Calculated properties

Formula	Symmetry	Method	Result
SrZrF6	Fm-3m, No. 225	HSE	formation energy -4.04 eV atom⁻¹
HfZn3	Pm-3m, No. 221	HSEsol	D(E) averaged from about 0.2 eV below to about 0.2 eV above EF 0.503 states/eV per atom; ⟨vF⟩ 5.885 10⁵ m/s
Ta2MoSi	Ama2, No. 40	PET-MAD-S 1.6 (machine-learned potential)	volume per atom 15.8 Å³ per atom
CdAlNO	Pmc21, No. 26	r²SCAN+D3(BJ)-ATM	calculated energy gap 1.18 eV